Calculated properties

1. Ti on Si's site near the interface of nitrided SiO2 on the polar faces of 4H-SiC, 3.1 Å into the 4H-SiC from interface 1, the Si face, (0001), of 4H-SiC against nitrided SiO2: DFT-HSE06 (remark: one site in one model) ε(0/-1) − E_VBM, 4H-SiC 2.72 eV